Crystal  Space group  System  Theory  Remark  Result
rutile SnO2  P42/mnm  +1.2% shear strain between [100] and [001]  rigid-ion Morse (force field)  -  lowest optical phonon at the zone centre (negative if imaginary) 171.2 cm⁻¹
CdGeSc  #186  -  PW91  doubtful: it includes the strain energy of another functional's geometry  energy of formation -0.33 eV/atom
Al₈Ir₃Ti  #65  -  MACE-MPA-0 (machine-learned potential)  -  lowest optical phonon at the zone centre (negative if imaginary) 46.82 cm⁻¹
AlCdZn  #99  -3% [110] uniaxial strain  PBEsol  -  density of states within about 0.2 eV of the Fermi level 0.276 states/eV per atom; mean Fermi velocity 10.31 10⁵ m/s; energy relative to the unstrained cell 5.552 meV/atom; uniaxial stress, positive in tension -3.228 GPa
PtSbSr  #187  -  r²SCAN  -  density of states within about 0.2 eV of the Fermi level 0.467 states/eV per atom; mean Fermi velocity 6.496 10⁵ m/s
Ge₂SSe  -  2D slab  PBEsol  -  electron affinity 3.38 eV
Cu₃InO₇Sr₂  #47  +2% [001] uniaxial strain  PET-MAD-S 1.6 (machine-learned potential)  -  volume 12.3 Å³/atom
Mo₂ReS₈W  #25  -  GFN1-xTB (tight binding)  doubtful: it relaxed to a cell whose proportions differ from the given one's by over 8%  lowest optical phonon at the zone centre (negative if imaginary) 20.16 cm⁻¹